First-principles data

Within r2SCAN, an added Cd atom in Ni2Si (space group Pnma) (having taken the site of one Ni, which it pushed off) is found to have a q_Bader(Cd) of 0.38 e, a local magnetic moment on Cd of 0 μB, a V_rel of 28.1 Å³, a minimum Cd-Si distance of 2.57 Å and a minimum Cd-Ni distance of 2.64 Å.
Vacancy-assisted cadmium migration in ruthenium aluminide (RuAl) (space group Pm-3m) (replacing ruthenium, with a ruthenium-site vacancy as its partner) was studied in r2SCAN, where its QTAIM (Bader) net atomic charge of Cd at the saddle point equals -0.46 e, its μ(Cd) at the transition state equals 0 μB, its saddle-point relaxation volume equals 8.9 Å³, its minimum Cd-Al distance at the transition state equals 2.71 Å and its minimum Cd-Ru distance at the transition state equals 2.88 Å.
Cadmium at the silicon position in titanium disilicide (TiSi2) (space group Cmcm) (most stable of the symmetry-inequivalent sites) was studied in r2SCAN, where its q_Bader(Cd) equals -0.21 e, its local magnetic moment on Cd equals 0 μB, its V_rel equals 8.3 Å³, its minimum Cd-Si distance equals 2.58 Å and its minimum Cd-Ti distance equals 2.77 Å.
Interstitial cadmium (Cd_{i}) diffusion in hafnium carbide (HfC) (space group Fm-3m) was studied in r2SCAN, where its QTAIM charge of Cd in the ground-state configuration equals -0.41 e, its magnetic moment of Cd in the lowest-energy state equals 0 μB, its ground-state relaxation volume equals 23.8 Å³, its shortest Cd-C distance in the lowest-energy state equals 2.26 Å and its shortest Cd-Hf distance in the lowest-energy state equals 2.56 Å.
one Cd atom on free-standing monolayer 1H-WS2 with a vacancy of one W and three of its S neighbours (cut from the upper face) (where it lands from above) was studied in r²SCAN+rVV10, where its net atomic charge of Cd from Bader analysis equals 0.49 e, its local magnetic moment on the Cd atom from Hirshfeld partitioning equals 0.00 μB, its total spin magnetic moment equals 0.0 μB, its shortest Cd-S distance equals 2.47 Å and its shortest Cd-W distance equals 2.78 Å.
One extra Cd atom in trinickel silicide (Ni3Si) (space group Pm-3m) (in a Ni site, the original Ni pushed off it) was studied in r2SCAN, where its q_Bader(Cd) equals 0.29 e, its local magnetic moment on Cd equals 0.01 μB, its V_rel equals 27.7 Å³, its minimum Cd-Ni distance equals 2.55 Å and its minimum Cd-Si distance equals 2.68 Å.
A vacant tellurium site in sphalerite-type cadmium telluride (charge +2, atom: Cd with 3 Te at 2.76 Å, 3.6 Å from the defect) was studied in r2SCAN, where its net Bader charge on Cd in the ground state equals 0.57 e and its Bader charge difference Δq of Cd (defective minus pristine crystal) equals -0.03 e.
Cd on Ga's site next to S on P's site in zinc-blende GaP (space group F-43m) (charge 0, atom: Cd with 3 P at 2.48 Å and 1 S at 2.61 Å, part of the defect) was studied in r2SCAN, where its net Bader charge on Cd in the ground state equals 0.63 e.
Within r²SCAN+rVV10, GaSe monolayer, free-standing, with one top-side Se point vacancy and one Cd atom (adsorption site on approach from below) is found to have a net atomic charge of Cd from Bader analysis of 0.04 e, a local magnetic moment on the Cd atom from Hirshfeld partitioning of 0.00 μB, a total spin magnetic moment of 0.0 μB and a shortest Cd-Se distance of 3.74 Å.